PBE0-D3(BJ)/SMD//B3LYP-D4 with no outer waters gives the aqueous conversion of [Sn(H3SiO4)(H2O)4]⁺ (roughly square pyramidal, singlet, ligand bound by 1 O, protonated at O ×3) to [Sn(H3SiO4)(H2O)3]⁺ (seesaw, singlet, ligand bound by 1 O, protonated at O ×3) (balanced by liquid water; ligand, in any protonation state: silicate) (remark: not checked against measurements) a standard Gibbs free energy change at 25 °C of -10.5 kJ/mol.

r2SCAN-D4/SMD//B3LYP-D4 with no outer waters predicts that the aqueous conversion of [Hf(HO2)2(O2)(OH)2]²⁻ (distorted pentagonal bipyramidal, singlet, ligand bound by 4 O and 1 OH, protonated at O and coordinated O) to [Hf(HO2)3(OH)3]²⁻ (pentagonal bipyramidal, singlet, ligand bound by 3 O and 1 OH, protonated at O ×2 and coordinated O) (balanced by liquid water; ligand, in any protonation state: peroxide) (remark: not checked against measurements) has a standard Gibbs free energy change at 25 °C of 15.6 kJ/mol.